Task: estimate the PBE+D3(BJ) result for the (110) surface of chalcopyrite Ga2PAs [I-42d] (17.7 Å film).
Answer: ionization potential 5.02 eV

Task: estimate the DFT-PBEsol result for BiPd [P63/mmc].
Answer: mean density of states in a window of roughly ±0.4 eV centred on EF 0.490 states/eV per atom

Q: What does DFT-PBEsol give for the (100) surface of Sr2RuNbO6 [I4/m] (5.6 Å film)?
A: The average nearest-neighbor distance is 1.991 angstrom, the vertical distance between the film's topmost and bottommost nuclei is 5.060 angstrom and the minimum interatomic distance is 1.812 angstrom.

Task: estimate the PW91 result for ScGaF6 [No. 148].
Answer: heat of formation -3.32 eV/atom

Task: estimate the DFT-PBE result for the PtCu4(001) surface [No. 71] (13.0-Å-thick slab) (remark: doubtful: it includes the strain energy of another functional's geometry).
Answer: specific surface energy 2.05 J/m^2

Task: estimate the EAM (force field) result for the TiCu2Al(110) surface [No. 99] (8.3-Å-thick slab).
Answer: specific surface energy 1.30 J/m^2

Q: What does PET-OMat-S (machine-learned potential) give for a neutral Pt vacancy defect (Vac_Pt) in half-Heusler MnPtSb (vs. pure elements, 24 atoms/cell)?
A: The formation energy is 1.99 eV.

Task: estimate the DFT-PBE result for a neutral Ta vacancy defect (Vac_Ta) in ordered Ta0.5Nb0.5C [No. 156] (36 atoms/cell).
Answer: average outward displacement of the defect's nearest neighbors 0.042 angstrom and maximum atomic displacement in the host lattice 0.079 angstrom

Task: estimate the DFT-PBE result for Zr substituting for Ti in Ti2CN [R-3m] (1 in 14).
Answer: lattice parameter along the a axis 3.053 angstrom, lattice parameter c 15.01 angstrom, mean dopant-site bond length (CN = 6) 2.223 angstrom and relative change in volume per atom 2.204 %

Task: estimate the HSE06@PBE result for the M'-yttrium orthotantalate(010) surface (5.5-Å-thick slab).
Answer: ionization potential 8.88 eV

Q: What does DFT-PBEsol give for ordered YTa0.5Nb0.5O4 [No. 3]?
A: The heat of formation is -3.34 eV/atom.

Q: What does optB88-vdW give for Al-site Ga (Ga_Al) (next to 8 Al and 4 W) in W2PtAl5 [No. 123] (sublattice concentration 1/20) (remark: doubtful: the average over energy may be far from the value at the Fermi level itself, and can even change the other way)?
A: The mean density of states in a window of roughly ±0.4 eV centred on EF is 0.501 states/eV per atom.